Computed values

r2SCAN meta-GGA run on MnCo5Al4 in P4/mmm finished: theoretical energy band gap = 0.00 eV
HSE06 hybrid DFT run on Ba2ZrO4 in Pbam finished: theoretical direct gap Eg^dir = 4.56 eV, theoretical energy gap including spin-orbit interaction = 4.46 eV
r2SCAN meta-GGA run on CuGaSeS in Cc finished: average Bader volume per Cu atom = 14.5 Å3, average Bader volume per Ga atom = 13.6 Å3, average Bader volume per Se atom = 28.0 Å3, average Bader volume per S atom = 24.4 Å3
r2SCAN meta-GGA run on La2GaGe3 in Pmm2 finished: gallium 4p occupation number per atom = 2.1, mean energy of the filled gallium 4p states measured from the Fermi level = -3.40 eV, germanium 4s occupation number per atom = 1.3, mean energy of the filled germanium 4s states measured from the Fermi level = -8.89 eV, germanium 4p occupation number per atom = 2.7, mean energy of the filled germanium 4p states measured from the Fermi level = -3.33 eV
r²SCAN + SOC run on YScBr6 in C2 finished: r2SCAN band gap with spin-orbit coupling = 3.30 eV
r2SCAN meta-GGA run on Sr2YPd4Ga3 in P-4m2 finished: nearest-neighbour Pd–Ga distance = 2.54 Å, nearest-neighbour Y–Pd distance = 2.80 Å, nearest-neighbour Sr–Pd distance = 3.34 Å
r²SCAN shifted to the HSE06 gap run on SrGa2P2 in P2/m finished: long-wavelength refractive index = 3.17, high-frequency dielectric constant ε∞ = 10.1, 589 nm refractive index = 3.74, double refraction at long wavelengths = 0.040, optical anisotropy Δn (589 nm) = 0.238, absorption threshold for vertical transitions at α = 1 μm⁻¹ = 1.81 eV
r2SCAN meta-GGA run on PuWN3 in Ama2 finished: formation enthalpy = -1.08 eV atom⁻¹